DFT results

A Zn atom (bonded to 4 O; 3.83 Å from the defect) at interstitial H (charge +1; as a hydroxyl; nearest metals Zn at 2.3 Å, Zn at 2.4 Å, Zn at 2.5 Å, Zn at 2.6 Å and Zn at 3.1 Å) in indium zinc oxide (amorphous, 1 In per 5 Zn) was studied in r2SCAN (remark: not checked against measurements; a learned potential made the glass; without the cell's charged background, about 0.2 eV higher per unit of positive charge; with the core hole its sign may differ), where its initial-state Zn 1s binding energy relative to the average for zinc in the defect-free film equals 0.26 eV and its Zn 1s binding energy shift in the initial-state approximation, relative to the same atom without the defect equals -0.01 eV. Within r2SCAN, a Zn atom (bonded to 4 O; 3.68 Å from the defect) at an O vacancy (charge +2; the missing O was bonded to 1 Ga and 2 Zn; nearest metals Zn at 1.8 Å, Ga at 2.4 Å, Zn at 2.5 Å, Zn at 2.7 Å and Ga at 2.8 Å) in amorphous In-Ga-Zn-O (In:Ga:Zn = 1:3:6) (remark: not checked against measurements; a learned potential made the glass; includes a lasting rearrangement of the glass; without the cell's charged background, about 0.2 eV higher per unit of positive charge; with the core hole its sign may differ) is found to have an initial-state Zn 1s binding energy relative to the average for zinc in the defect-free film of 0.37 eV and a Zn 1s binding energy shift in the initial-state approximation, relative to the same atom without the defect of 0.48 eV. A Zn atom (bonded to 5 O; 3.18 Å from the defect) at an O vacancy holding one H (charge +1; as H on metal; the missing O was bonded to 2 In and 1 Ga; nearest metals In at 2.1 Å, In at 2.3 Å, Ga at 2.7 Å, Zn at 3.0 Å and Ga at 3.2 Å) in amorphous In-Ga-Zn oxide (In:Ga:Zn = 2:1:3) was studied in r2SCAN (remark: not checked against measurements; a learned potential made the glass; includes a lasting rearrangement of the glass; without the cell's charged background, about 0.2 eV higher per unit of positive charge; with the core hole its sign may differ), where its initial-state Zn 1s binding energy relative to the average for zinc in the defect-free film equals -0.06 eV and its Zn 1s binding energy shift in the initial-state approximation, relative to the same atom without the defect equals 0.12 eV. Within r2SCAN, a Zn atom (bonded to 4 O; 2.62 Å from the defect) at interstitial H (charge -1; as H on metal; nearest metals Zn at 1.6 Å, In at 1.9 Å, Zn at 2.1 Å, Zn at 2.6 Å and Zn at 3.2 Å) in indium zinc oxide (amorphous, 1 In per 2 Zn) (remark: not checked against measurements; a learned potential made the glass; usually not the lowest form at this charge; without the cell's charged background, about 0.2 eV higher per unit of positive charge; with the core hole its sign may differ) is found to have an initial-state Zn 1s binding energy relative to the average for zinc in the defect-free film of -0.06 eV and a Zn 1s binding energy shift in the initial-state approximation, relative to the same atom without the defect of -0.08 eV. A Zn atom (with a share of the trapped electrons; neighbours O at 1.99, 2.01 and 2.11 Å; nearest metal Zn at 2.53 Å; 1.3 Å from the defect) at an O vacancy (charge 0; the missing O was bonded to 1 Ga and 2 Zn; nearest metals Zn at 1.3 Å, Ga at 1.6 Å, Zn at 1.7 Å, Zn at 3.4 Å and Ga at 3.5 Å) in amorphous Ga-Zn oxide (Ga:Zn = 1:2) was studied in r2SCAN (remark: not checked against measurements; a learned potential made the glass; with the core hole its sign may differ), where its initial-state Zn 1s binding energy relative to the average for zinc in the defect-free film equals 0.95 eV and its Zn 1s binding energy shift in the initial-state approximation, relative to the same atom without the defect equals 1.03 eV. Within r2SCAN, a Zn atom (bonded to 4 O; 2.43 Å from the defect) at an O vacancy (charge +2; the missing O was bonded to 1 In and 3 Zn; nearest metals Zn at 2.2 Å, Zn at 2.4 Å, Zn at 2.4 Å, In at 2.6 Å and Zn at 3.1 Å) in indium zinc oxide (amorphous, 1 In per 3 Zn) (remark: not checked against measurements; a learned potential made the glass; without the cell's charged background, about 0.2 eV higher per unit of positive charge; with the core hole its sign may differ) is found to have an initial-state Zn 1s binding energy relative to the average for zinc in the defect-free film of 0.50 eV and a Zn 1s binding energy shift in the initial-state approximation, relative to the same atom without the defect of 0.28 eV. A Zn atom (bonded to 4 O; 2.86 Å from the defect) at an O vacancy (charge +2; the missing O was bonded to 2 Ga and 1 Zn; nearest metals Zn at 2.1 Å, Ga at 2.4 Å, Zn at 2.9 Å, Ga at 2.9 Å and In at 3.1 Å) in amorphous InGaZnO4 was studied in r2SCAN (remark: not checked against measurements; a learned potential made the glass; without the cell's charged background, about 0.2 eV higher per unit of positive charge; with the core hole its sign may differ), where its initial-state Zn 1s binding energy relative to the average for zinc in the defect-free film equals 0.35 eV and its Zn 1s binding energy shift in the initial-state approximation, relative to the same atom without the defect equals 0.16 eV. A Zn atom (bonded to 4 O; 2.77 Å from the defect) at interstitial H (charge -1; as H on metal; nearest metals Zn at 1.7 Å, Zn at 1.7 Å, Zn at 2.2 Å, Zn at 2.8 Å and Zn at 3.4 Å) in gallium zinc oxide (amorphous, 1 Ga per 5 Zn) was studied in r2SCAN (remark: not checked against measurements; a learned potential made the glass; usually not the lowest form at this charge; without the cell's charged background, about 0.2 eV higher per unit of positive charge; with the core hole its sign may differ), where its initial-state Zn 1s binding energy relative to the average for zinc in the defect-free film equals -0.27 eV and its Zn 1s binding energy shift in the initial-state approximation, relative to the same atom without the defect equals -0.09 eV. Within r2SCAN, a Zn atom (bonded to 4 O; 3.88 Å from the defect) at an O vacancy holding one H (charge -1; as H on metal; the missing O was bonded to 3 Ga; nearest metals Ga at 1.2 Å, Ga at 1.8 Å, Ga at 2.8 Å, Ga at 2.9 Å and Zn at 3.5 Å) in amorphous Ga-Zn oxide (Ga:Zn = 2:1) (remark: not checked against measurements; a learned potential made the glass; metals trap two of the electrons; without the cell's charged background, about 0.2 eV higher per unit of positive charge; with the core hole its sign may differ) is found to have an initial-state Zn 1s binding energy relative to the average for zinc in the defect-free film of -0.19 eV and a Zn 1s binding energy shift in the initial-state approximation, relative to the same atom without the defect of -0.02 eV. A Zn atom (bonded to 3 O; to 4 O without the defect; 1.72 Å from the defect) at an O vacancy (charge 0; the missing O was bonded to 1 Ga and 2 Zn; nearest metals Ga at 1.5 Å, Zn at 1.6 Å, Zn at 1.7 Å, Zn at 3.5 Å and Zn at 3.6 Å) in gallium zinc oxide (amorphous, 1 Ga per 1 Zn) was studied in r2SCAN (remark: not checked against measurements; a learned potential made the glass; with the core hole its sign may differ), where its initial-state Zn 1s binding energy relative to the average for zinc in the defect-free film equals 0.79 eV and its Zn 1s binding energy shift in the initial-state approximation, relative to the same atom without the defect equals 1.09 eV.